DFT results

According to r²SCAN+rVV10, EuICl (space group Pnma) has an electron effective mass m* of 0.51 m0.

According to r²SCAN+rVV10, K2PuBr4Cl2 (space group C2/m, no. 12) has an electron effective mass m* of 20.00 m0.